Computed values

[HSE06] Ni4CuIn (F-43m) (remark: not the ground state; doubtful): D(E) averaged from about 0.4 eV below to about 0.4 eV above EF = 0.615 states/eV per atom
[HSE06] epsilon-Fe5Al8, tin incorporated on the iron sublattice (SnFe) (12-fold site), on 1 of 10 sublattice sites (remark: doubtful: it includes the strain energy of another functional's geometry): substitution energy = 2.01 eV
[optPBE-vdW] (100) TiIr5 surface (Cmmm), 7.6-Å-thick slab: WF = 5.18 eV
[HSE06] (100) CdZn4S3Te2 surface (Imm2), 8.1-Å-thick slab: theoretical Eg = 2.36 eV